Computed values

compound  system  method  remark  q_Bader(Hf) [e]  combined Bader charge of the ligands [e]  outward shift of the Hf atom [Å]  shortest Hf-surface bond distance, d_min [Å]  number of bonds anchoring the hafnium atom to the surface that remain
HfO2(-111) (monoclinic, fluorinated surface, 18.3 F/nm²)  top Hf atom (originally bonded to 6 F; already out on the surface, 6.3 Å from its lattice site) carrying 4 OiPr (the surface has 4 F fewer), rebuilt surface geometry, in-plane cell area 1.31 nm²  r²SCAN+rVV10  includes a rearrangement of the surface; the surface has many rebuilt forms, and lower ones may exist; the surface is metastable, as it has a lower form  2.67  -2.38  -0.57  2.21  2